DFT results

compound	symmetry	case	method	result
2H-Ag	-	+2% equibiaxial strain in (112̄0)	v2-sregTM	electronic density of states near the Fermi level (within about 0.2 eV) 0.284 states/eV per atom; average vF 13.51 10⁵ m/s
In₈N₅P₃	P3m1	-	BEEF-vdW	theoretical band gap 0.00 eV
α-cristobalite SiO₂	-	-	r²SCAN	lowest optical phonon frequency at Γ (imaginary shown as negative) 50.48 cm^-1
WRuCu₂	I4/mmm	-	r2SCAN+rVV10	formation enthalpy 0.25 eV/atom